Compound & Space group & System & Method & Remark & Result \\
\hline
Rb$_{3}$Bi & - & (110) thin film, approximately 10 Å thick & DFT (PBEsol) & - & density of electronic states g(E) within roughly 0.2 eV on either side of the Fermi level 0.809 states/eV per atom \\
TaMo2CN2 & P-6m2 & neutral N vacancy, 24-atom cell & PBEsol+DMFT & - & maximum PM-phase persistent d-shell moment 0.177 Bohr magnetons; largest instantaneous d-shell magnetic moment 1.723 Bohr magnetons \\
trigonal Zr$_{6}$SiSb$_{2}$ & P31m & neutral antimony-on-zirconium antisite (11-fold site), 27-atom simulation cell, with respect to the elemental phases & DFT (r2SCAN) & - & defect formation energy 1.97 eV \\
Sc6GeSe2S3 & C2/m & Hf substituting for Sc (site 2 of 2), 1 in 18 & SevenNet-l3i5 (machine-learned potential) & - & substitution energy 1.04 eV \\
RbSiH3 & P21/m & (100) surface, 13.8 Å film & DFT (r2SCAN) & - & z$_{max}$ − z$_{min}$ of the slab's atomic positions 12.92 Å; closest atom–atom distance 1.529 Å \\
monoclinic Sn$_{6}$Ge$_{3}$Si$_{5}$ & Cm & aluminum-on-tin substitution (site 3 of 6), substitution level 1/18 & hybrid DFT (HSE06) & - & calculated energy gap between occupied and unoccupied states 0.000 eV \\
L12 Ni$_{3}$Ge & - & gallium-on-germanium substitution, substitution level 1/8 & hybrid DFT (HSE06) & doubtful: it includes the strain energy of another functional's geometry & substitution energy 0.09 eV \\
monoclinic HfTaSe$_{2}$Te$_{2}$ & C2/m & nanosheet, thickness 1 layer & rVV10 & - & cleavage energy E$_{cl}$ 0.44 J/m2 \\
tetragonal Mg$_{2}$ScZrAu$_{2}$Ag$_{2}$ & P$\bar{4}$m2 & tantalum-on-zirconium substitution, substitution level 1/4 & M11-L & - & density of electronic states g(E) within roughly 0.4 eV on either side of the Fermi level 0.501 states/eV per atom \\
tetragonal neptunium & P4/nmm & (100) slab, film 6.8 angstroms in thickness & hybrid DFT (HSE06) & doubtful: it includes the strain energy of another functional's geometry & E$_{surf}$ 1.65 J/m2 \\
Ca2B2SiO7 & P-421m & Bi substituting for Ca, 1 in 8 & DFT (PBEsol) & doubtful: the cell isn't fully relaxed & total spin magnetic moment of the cell 1 Bohr magnetons; maximum spin magnetic moment on a single atom 0.208 Bohr magnetons \\
monoclinic ordered Si$_{0.5}$Sn$_{0.5}$ & Cm & bismuth-on-tin substitution (site 5 of 5), substitution level 1/15 & vdW-DF-C09 & doubtful: it includes the strain energy of another functional's geometry & substitution energy 0.94 eV \\
triclinic CdSnPAs & P1 & - & WC & - & calculated energy gap between occupied and unoccupied states 0.085 eV \\
monoclinic TiHf$_{5}$NbC$_{7}$ & Cm & neutral niobium-on-hafnium antisite (site 5 of 5), 42-atom simulation cell & DFT (r2SCAN) & - & density of electronic states g(E) within roughly 0.4 eV on either side of the Fermi level 0.189 states/eV per atom \\
Pt5PdTe12 & C2/m & neutral Te vacancy (site 3 of 4), 36-atom cell & r2SCAN+D3(BJ) & - & average outward relaxation of the first-neighbor shell around the defect 0.054 Å; maximum host-atom displacement Δr$_{max}$ 0.110 Å \\
Mn2CoSn & F-43m & (110) surface, 6.3 Å film & DFT (LDA) & doubtful & spin polarization P close to the Fermi level -18.14 % \\
orthorhombic diphosphorus trisulfide & Pmn2$_{1}$ & nanosheet, 2 monolayers & rVV10 & - & VBM depth below vacuum 6.15 eV \\
La2AgSi3 & P-6m2 & (11-20) surface, 8.4 Å film & DFT (PBEsol) & doubtful & density of electronic states g(E) within roughly 0.2 eV on either side of the Fermi level 0.670 states/eV per atom \\
Cu2SnBr6 & R-3 & sheet, 1 layer & HSE06+D3 & - & cleavage energy E$_{cl}$ 0.17 J/m2 \\
rhombohedral NaLa$_{2}$FeO$_{6}$ & R$\bar{3}$ & - & optB86b-vdW+U & - & maximum spin magnetic moment on a single atom 2.851 Bohr magnetons \\
Sc2Ga2Al & P4/mbm & neutral Ga vacancy, 30-atom cell, from the pure elements & DFT (PBEsol) & - & defect formation energy 1.79 eV \\
orthorhombic Mn$_{2}$Co$_{3}$Al & Cmmm & (010) slab, film 5.9 angstroms in thickness & hybrid DFT (HSE06) & - & calculated band gap 0.00 eV \\
In3PAs2 & P-3m1 & (10-10) surface, 6.8 Å film & hybrid DFT (HSE06) & doubtful: it includes the strain energy of another functional's geometry & E$_{surf}$ 0.53 J/m2 \\
hexagonal BaPt$_{2}$Au$_{3}$ & P6/mmm & - & DFT (LDA) & - & calculated band gap 0.00 eV \\